DFT results

With GGA-PBEsol, we obtain for the band of the C-H stretch of CH3 bonded to Ru and Si (the 2nd highest in wavenumber of 3 such; one mode per cell) at the reacting site before the step Cl* + SiMe3* → SiMe3Cl (earlier: SiMe3Cl dissociates at its bond to Cl) on bare ruthenium (0001) substrate (cell area 1.0 nm²) (remark: such values missed their lab check in r2SCAN+rVV10) a harmonic wavenumber of 2419 cm-1.

Calculations on the aqueous cleavage of the Si-O bond of Si(CH3)3-OSiH3 (a cluster model of a low-k organosilicate) by acid hydrolysis with H3O⁺ (3 further explicit waters, etchant at 1 mol/L, direct path with no adduct) with ωB97M-V/C-PCM//B3LYP-D4 (remark: this method missed its lab check; probably too high, as the hydronium must stay beside the bond) yield a Gibbs energy barrier at 25 °C (largest rise from the reactants or any minimum reached first) of 98.4 kJ/mol and a log10 of the Eyring rate per bond in s⁻¹ (25 °C, 1 mol/L of etchant) of -4.4.

Calculations on interstitial Mo in wurtzite InN (P63mc) with DD-RSH-CAM (remark: an unsure finite-size correction; a lower state may be missing; the guest may have taken a host atom's site; a charge may not be stable; this method missed its lab check on levels) yield a zero phonon line (hole capture at charge +5) of 0.16 eV, a relaxation energy (hole capture at charge +5) of 0.58 eV, a mean phonon energy (hole capture at charge +5) of 81 meV, a lower bound on the Huang Rhys factor (hole capture at charge +5) of 7.2 and a classical barrier to nonradiative capture (hole capture at charge +5) of 0.08 eV.

With r2SCAN+rVV10, we obtain for a free-standing cubic (P-43m) HfO2(111) slab with 8 cation layers (uncovered surfaces, symmetry kept fixed) (remark: this method missed its lab check; keeps its phase only while its symmetry is held) a change from the bulk in the spacing between cation layers 1 and 2 (counted from the face with the higher vacuum level) of -1.7 %, a change from the bulk in the spacing between cation layers 2 and 3 (counted from the face with the higher vacuum level) of 0.0 %, a change from the bulk in the spacing between cation layers 3 and 4 (counted from the face with the higher vacuum level) of -0.1 %, a change from the bulk in the spacing between cation layers 4 and 5 (counted from the face with the higher vacuum level) of -0.1 %, a change from the bulk in the spacing between cation layers 5 and 6 (counted from the face with the higher vacuum level) of -0.1 % and a change from the bulk in the spacing between cation layers 6 and 7 (counted from the face with the higher vacuum level) of 0.0 %.